{"formula": "Al5 P3 Sb2", "sg": "R3m, no. 160", "case": "neutral P vacancy (site 1 of 3), 40-atom supercell, referenced to the pure elements", "xc": "MACE-MPA-0 (machine-learned potential)", "defect formation energy [eV]": 2.88}
{"formula": "Ge1 Si6", "sg": "Cm, no. 8", "case": "C replacing Ge (site 2 of 2), 1/6 substitution", "xc": "GGA-PBE", "remark": "doubtful: it relaxed to a cell whose proportions differ from the given one's by over 8%", "substitution energy [eV]": 1.07}
{"formula": "(010)-oriented Li1 Na2 O6 Rh3 surface", "sg": "C2/m, no. 12", "case": "t_film = 9.4 Å", "xc": "r²SCAN0", "calculated smallest direct gap [eV]": 2.288}
{"formula": "O3 Si1 Zn1", "sg": "Imm2, no. 44", "case": "N replacing O (site 4 of 4), with 5.56% nitrogen", "xc": "GGA-PBEsol", "total spin moment per cell [μ_B]": 1, "largest atomic spin magnetic moment [μ_B]": 0.452}
{"formula": "(010)-oriented Al1 N4 Sc3 surface", "sg": "C2/m, no. 12", "case": "t_film = 6.2 Å", "xc": "GGA-PBEsol", "surface formation energy [J m-2]": 2.64}
{"formula": "Pd3 Pt5 Se8", "sg": "P1, no. 1", "xc": "PET-OMat-S (machine-learned potential)", "formation energy [eV atom⁻¹]": -0.32}
{"formula": "Ba2 O6 Ti1 Zr1", "sg": "Fm3̄m, no. 225", "case": "Pb replacing Ba, 1/8 substitution", "xc": "GGA-PBEsol", "substitution energy [eV]": 4.38}
{"formula": "Al4Ta3NbO16", "sg": "Immm", "xc": "r²SCAN", "D_calc [g/cm3]": 6.699, "mean distance to the closest neighbouring atom [Å]": 1.938, "a-axis length [Å]": 6.382, "cell parameter along the b axis [Å]": 6.492, "unit-cell parameter c [Å]": 11.96, "mean separation ⟨d⟩ between niobium and its 6 closest neighbors [Å]": 1.982}